Computed values

r2SCAN meta-GGA run on AlGa4Ag3Ca2 (space group P-4m2), Al_{Ca}×, 30-atom cell, from the pure elements finished: formation energy = 2.8 eV
PET-MAD-S 1.6 (machine-learned potential) run on GaPtZr (space group P-62m) finished: formation energy = -1.1 eV/atom